DFT results

Ti₂AuAg (#51) / PBEsol / E_form -0.3 eV/atom
Mg₃HfTi₂Pt₆ (#65) / MS-PBEl (remark: doubtful: it includes the strain energy of another functional's geometry) / E_form -1.0 eV/atom
CuSnS₃ (#11) / rev-vdW-DF2 / E_form -0.3 eV/atom
ZnB₂GeN₄ (#121) / RPA@r2SCAN (remark: doubtful: it includes the strain energy of another functional's geometry) / E_form -0.4 eV/atom
Be₂Si₂NAs₃ (#5) / PBEsol / E_form -0.3 eV/atom
ScZr₂As (#63) / HSE06 / E_form -0.8 eV/atom
Ru₇RhNi₂ (#156) / TM (remark: doubtful: it includes the strain energy of another functional's geometry) / E_form 0.1 eV/atom
SnAu (#166) / OFR2 / E_form -0.1 eV/atom [lab value: SnAu (NiAs type, P63/mmc): formation enthalpy -30.1 kJ/mol (298 K)]
Cu₂HgSiSe₂Te₂ (#39) / PET-MAD-S 1.6 (machine-learned potential) / E_form -0.2 eV/atom
InMnRh₂ (#123) / PET-OMat-S (machine-learned potential) / E_form -0.3 eV/atom
MnCo2Pb (Fm-3m) / RPA@PBEsol (remark: doubtful: it includes the strain energy of another functional's geometry) / E_form 0.2 eV/atom
Ti₄N₃ (#139) / LAK / E_form -1.6 eV/atom